[SCAN] Ga2AlPSb2 [P3m1], +2% biaxial (10-10) strain at constant perpendicular cell length: calculated Eg = 0.0 eV